[r2SCAN meta-GGA] SrSbO2Cl(110) surface (P2_1/m), 10.5 Å thick layer: valence band maximum below the vacuum level = 6.2 eV
[GAM] Sc2InN3 (C2/c), (010) surface, 9.6 Å film: valence band maximum below the vacuum level = 4.1 eV
[r2SCAN meta-GGA] Ni5PdFe2 (Pbam): a = 5.077 Å, lattice parameter b = 10.13 Å, length of lattice vector c = 3.569 Å, density ρ = 9.257 g/cc, mean distance to the closest neighbouring atom = 2.465 Å, average distance between Pd and its 12 nearest neighbours = 2.567 Å
[LAK] perovskite lanthanum indate (remark: doubtful: it includes the strain energy of another functional's geometry): ΔE_f = -2.9 eV atom⁻¹